| compound | system | method | result |
|---|---|---|---|
| alpha-aluminum oxide | Y_Al-Mg_Al associate, charge 0, spin 1/2, about C1 symmetry, nucleus: Mg with 6 O at 1.90 to 2.30 Å, part of the defect, 2.3 Å from the atom with the most spin | PBEsol on HSE06 geometries | magnesium-25 quadrupole coupling constant eQV_zz/h 8.00 MHz; spin density integrated over the atom's Voronoi cell 0.000 electrons |
| B1 magnesia | Au_Mg, charge +1, spin 1, about Oh symmetry, nucleus: Mg with 6 O at 2.07 to 2.14 Å, 3.02 Å from the atom with the most spin, mean of 12 alike | HSE06 | magnesium-25 quadrupole coupling constant eQV_zz/h 1.72 MHz; asymmetry of the EFG tensor 0.85; spin density integrated over the atom's Voronoi cell -0.003 electrons; p-orbital spin population in the atom's PAW sphere -0.001 electrons |